DFT results

crystal; case; functional; remark; Bader charge of the reacting Ru atom at the transition state [e]; Bader charge of the reacting C atom at the transition state [e]; Bader charge of the reacting H atom at the transition state [e]
bare Ru(0001); "reaction Ru(EtCp)2 → C14H17Ru* + H* (by C-H scission; Ru(EtCp)2 = bis(ethylcyclopentadienyl)ruthenium) at a full inhibitor layer of benzenethiol (bound by PhSH → C6H5* + S* + ½ H2; 1.9 per nm²), 1.57 nm² cell"; r2SCAN+rVV10; "an unconfirmed saddle; the inhibitors move aside, over an unknown barrier"; 0.18; -0.26; -0.10